formula; symmetry; case; functional; remark; result; measured
Ba3Se2Te; P-3m1; -; DFT (LDA); -; minimum optical phonon frequency ω_min at the Γ point (imaginary modes negative) 61.66 cm⁻¹; -
Mg2Zn4S5Te; P3; -; DFT-PBEsol; -; B0 65 GPa; -
Cd2MgAsClI2; Pm; -; DFT (r2SCAN); without LO-TO splitting; highest optical phonon frequency at Γ 301 cm⁻¹; -
LiY2Si2; P4/mbm; fixed Y2IrSi2 cell; hybrid DFT (HSE06); doubtful; density of states within about 0.2 eV of the Fermi energy 0.397 states/eV per atom; -
ordered In0.25Ga0.75Sb; R3m; -; PBEsol+D3(BJ); doubtful: it includes the strain energy of another functional's geometry; formation energy -0.02 eV per atom; -
In3GaTe2Se2; R3m; -; r2SCAN+D3(BJ); without LO-TO splitting; highest optical phonon frequency at Γ 244 cm⁻¹; -
Al3WHf2; R-3m; -; DFT-PBEsol; -; "C33 286.4 GPa; C44 110.3 GPa; isotropically averaged Drude plasma energy 3.775 eV; basal-plane Drude plasma energy ħω_p 3.156 eV; free-carrier plasma energy in the c direction 4.778 eV; mean ρ0 × λ over crystal directions 14.33 10⁻¹⁶ Ω m²"; -
Cs2RbKH4; Cmmm; -; hybrid DFT (HSE06); -; formation energy -0.17 eV per atom; -
ZnScRbBr3Cl3; P1; -; hybrid DFT (HSE06); -; average distance between Cl and its 2 nearest neighbours 2.498 Å; -
In3Hg6Nb2Ta; Cmmm; -; optB88-vdW; -; theoretical bandgap energy 0.00 eV; -
GaN (gallium mononitride); P42/mnm; at p = 4 GPa; evGW@r2SCAN; -; theoretical minimum direct band gap 3.667 eV; GaN (hexagonal, P63mc) at ambient pressure: band gap = 3.5 eV (0 K)
Au3Na2KSbAs; R3m; -; WC; -; volume 24.8 Å^3/atom; -